A (010)-oriented surface of double perovskite La<sub>2</sub>MgO<sub>6</sub>Zr (slab thickness = 11.5 Å) was studied in TM (remark: doubtful: it includes the strain energy of another functional's geometry), where its surface formation energy equals 1.3 J m-2. Within r2SCAN, a neutral native Ni interstitial (Ni<sub>i</sub>) in trigonal Ag<sub>3</sub>In<sub>3</sub>Ni<sub>4</sub> [No. 164] (30-site supercell) is found to have a N(E) within ~0.4 eV of E<sub>F</sub> of 0.544 states/eV per atom. Within r2SCAN, monoclinic CaCdO<sub>7</sub>V<sub>2</sub> [No. 5] is found to have a volume of 14 A^3/atom. A P dopant on a C site (P<sub>C</sub>) in monoclinic BaCF [No. 12] (1 out of 8) was studied in vdW-DF-cx, where its total magnetic moment per cell equals 1 Bohr magnetons and its maximum local spin moment equals 0.184 Bohr magnetons. A (110)-oriented film of Pd<sub>2</sub>Pt<sub>3</sub> (thickness ≈ 8 Å, indexed as {100} in the underlying cubic cell, Cu substituted for the outermost Pd) was studied in PBEsol, where its N(E) within ~0.2 eV of E<sub>F</sub> equals 1.591 states/eV per atom. monoclinic In<sub>6</sub>Mn<sub>3</sub>Zr [No. 6] was studied in HSE06, where its N(E) within ~0.4 eV of E<sub>F</sub> equals 0.387 states/eV per atom, its spin polarisation in the vicinity of the Fermi level equals -13.16 %, its maximum local spin moment equals 4.502 Bohr magnetons and its alloy formation enthalpy from the P4/m parent compounds Mn<sub>2</sub>In<sub>3</sub> and Zr<sub>2</sub>In<sub>3</sub> equals 5.932 meV/atom. The (100) surface of TlInSe [C2/m] (21.6 Å film) was studied in r2SCAN, where its work function Φ equals 3.4 eV. Within PBEsol, hexagonal BiCY<sub>3</sub> [No. 194] is found to have a frequency of the lowest Γ-point optical mode (negative values denote imaginary frequencies) of 51.68 cm-1.